Computed values

Q: What does HSE06 on r2SCAN+rVV10 geometries give for Sc-doped rocksalt AlN with 50% of the cation sites substituted (fully relaxed Al₂₄Sc₂₄N₄₈ supercell, one special quasi-random structure) (remark: not checked against measurements)?
A: The valence band offset relative to the wurtzite phase (anion-aligned) is 1.20 eV and the conduction-band offset relative to the wurtzite phase, aligned at the anions is -1.31 eV.

Task: estimate the RPBE//r2SCAN+rVV10 result for the reaction Hf* + F* + Al(CH3)3(g) → Hf(CH3)* + AlF(CH3)2(g) at the added Hf atom (originally bonded to 6 F) on HfF₄(100) with one added HfF₄ unit (1.52 nm² surface cell) (remark: not checked against measurements).
Answer: reaction energy of ligand uptake 0.30 eV

Q: What does r2SCAN + Kubo-Greenwood on PBEsol geometries give for randomly placed Si vacancies in orthorhombic nickel monosilicide (Pnma) (12% of Si sites, equivalent to 6.2 per 100 total lattice sites, no thermal vibrations, isotropic average) (remark: not checked against measurements; many defects may have changed form on relaxing; a cell changed shape, which a film might not allow)?
A: The residual (zero-temperature) resistivity is 91.7 μΩ·cm and the ρ_res/c (c = defect concentration) is 15 μΩ cm per % of sites.

Task: estimate the r2SCAN on r2SCAN+rVV10 geometries result for a C atom (in a molecule with no bond to the surface; bonded to H and 2 N; C-N 1.33 Å) of intact adsorbed 1,2,4-triazole on α-cristobalite SiO₂ (101) with silanol number αOH = 4.9 nm⁻² (single silanols) (θ = 0.61 nm⁻²).
Answer: C Bader charge (ground state) 1.07 e, atoms-in-molecules (AIM) charge on C with the core vacancy present and its charge counted -0.16 e and Bader electrons gained by the adsorbate upon core-hole creation (overestimates the charge transfer) 0.11

Task: estimate the PBEsol on HSE06 geometries result for interstitial H (charge -1; 0.1 Å into the amorphous HfO2 from the interface; nearest its centre are H at 0.0 Å, Hf at 1.9 Å and Hf at 1.9 Å) in a stack of amorphous Al₂O₃ capped with amorphous HfO₂ (remark: atoms' shifts narrowly missed their lab check; one small model of the interface; includes a wider rearrangement of the stack).
Answer: initial-state Hf 4f BE shift due to the defect for the atom with the lower of 2 distinct values 1.9 Å from its center -0.53 eV, change in Hf 4f binding energy on introducing the defect (initial-state model, single atom, higher in value of 2 kinds of site 1.9 Å from the defect centre) -0.21 eV, O 1s ΔBE due to the defect (initial state, single atom, r = 2.3 Å from the defect centre) -0.13 eV, initial-state O 1s binding-energy shift caused by the defect (one atom 2.4 Å from the defect's centre, the 4th highest in value of 4 sorts there) -0.50 eV, defect-induced initial-state O 1s binding-energy shift for one atom 2.4 Å from the defect center (3rd highest value among 4 site types at that distance) -0.42 eV and initial-state O 1s BE shift due to the defect for the atom with the 2nd highest of 4 distinct values 2.4 Å from its center -0.16 eV

Task: estimate the transition-state theory on ωB97M-V//r2SCAN+rVV10 result for trichloro(cyclopentadienyl)hafnium adsorbed on a full inhibitor layer of acetylacetone (enol) (bound by Hacac + NH2* → C5H7O2* + NH3; 3.4 per nm²), less one molecule per cell, on amorphous Si₃N₄ surface with 4.3 NH₂ nm⁻² and 4.3 NH nm⁻² (1.16 nm² surface unit cell, gas-phase pressure of 10 Pa) (remark: not checked against measurements; one patch of a glass that a learned potential made; the slab has a lower form; with estimated vibrations).
Answer: log10(θ) at adsorption-desorption equilibrium for the intact molecule, 250 °C, reactions ignored -6.6

Q: What does PBE0-D3(BJ)//ωB97X-D3(BJ) give for the reactant complex of the gas-phase abstraction Ru(C6H6)(chd) + Cl → Ru(cyclo[CH2CHCHCHCHCH])(C6H6) + HCl (doublet; chd: 1,3-cyclohexadiene) (remark: not checked against measurements)?
A: The H − H(separated reactants) at 298 K is -170.7 kJ/mol.

Q: What does rev-vdW-DF2 give for Rh(CO)* → Rh* + CO* on the Rh(211) surface (remark: this method missed its lab check)?
A: The forward activation barrier from the adsorbed reactant is 0.23 eV.